Simulation summary

[optB88-vdW//r2SCAN+rVV10] bare (100) face of TiN, reaction RuO4 → RuO3* + O* at a full inhibitor layer of (dimethylamino)dimethyl(octyl)silane (bound by SiMe2(nOct)(NMe2) → SiC12H28N* + ½ H2; 1.1 per nm²), cell footprint 1.78 nm² (remark: not checked against measurements; from a constrained structure, not a true saddle; other bonds change too): transition-state energy relative to the separated reactants = -7.74 eV, increase in TS energy caused by the inhibitor, relative to the uninhibited surface, each at its best site = -1.68 eV
[r2SCAN+rVV10] OH-terminated amorphous HfO2 (6.7 OH nm⁻²), reaction [C2H4S2]H* + Hf(NMe2)4 → [C2H4S2]Hf(NMe2)3* + HNMe2 (Hf(NMe2)4 = tetrakis(dimethylamido)hafnium) at a full inhibitor layer of 1,2-ethanedithiol (bound by ethanedithiol + OH* → C2H5S2* + H2O; 3.3 per nm²), cell footprint 1.19 nm² (remark: not checked against measurements; one patch of a glass that a learned potential made): transition-state energy relative to the separated reactants = -0.59 eV, activation barrier from the adsorbed state = 0.26 eV, E(adsorbed products) − E(separated reactants) = -1.71 eV, reaction energy from the separated reactants to the separated products = -0.90 eV